Simulation summary

PBE predicts that Hf4Zr3Sn (space group Pmm2) (-0.5% uniaxial strain along [010]) has an atomic volume of 22.7 Å^3/atom.